r2SCAN+U run on GdV₀.₇₅Ga₀.₂₅O₃ [Pnma], random solid solution finished: enthalpy of formation = -3.18 eV/atom
r2SCAN+rVV10 run on Gd₆FeBi₂ [P6̄2m], (101̄0) face, outermost layer Gd, subsurface Bi finished: Δz of surface Gd (positive away from the slab center) = -0.32 Å